Simulation summary

rev-vdW-DF2 gives CH3CH(CH3)C(CH3)CH3 on Ru(10-11) a nearest surface Ru distance from adsorbate C of 2.18 Å, a nearest surface Ru distance from adsorbate H of 1.79 Å, a maximum C-C bond length within the adsorbate of 1.53 Å and a d_C–H of the adsorbed species of 1.29 Å.
r²SCAN+rVV10 predicts that pyrrole adsorbed on bare RuAl(110) (coverage 1.00 per nm², intact) has a minimum C-Ru distance between adsorbate C and surface Ru of 2.17 Å, a minimum N-Al distance between adsorbate N and surface Al of 2.03 Å, a largest C-N bond length change, adsorbed minus free molecule of 0.115 Å, a largest C-C bond length change upon adsorption of 0.059 Å and a largest N-H bond length change, adsorbed minus free molecule of 0.013 Å.
rev-vdW-DF2 gives Ru(acac)3 adsorbed on Ru/Si-terminated CsCl-type RuSi(110) (acac: acetylacetonate) a nearest surface Ru distance from adsorbate C of 2.20 Å, a nearest surface Si distance from adsorbate O of 1.80 Å, a nearest surface Ru distance from adsorbate O of 2.20 Å, a maximum C-C bond length within the adsorbate of 1.52 Å, a largest Ru-O bond length inside the adsorbate of 2.08 Å and a largest C-O bond length inside the adsorbate of 1.43 Å.